First-principles data

compound, case, method, remark, "mean electron affinity χ of the two faces, referenced to the bulk conduction band minimum [eV]"
T-phase (P42/nmc) HfO2 (112) film with 8 layers of metal ions and vacuum on both sides, "indexed on a 3.6 × 3.6 × 5.2 Å cell, with 1 × (3 O replaced by 2 N) on each face per 36 Å² cell", one-shot HSE06 on r²SCAN+rVV10 orbitals and geometries, not checked against measurements; it may have no barrier to the lower form; only metastable; the k-mesh can miss a band edge, 0.68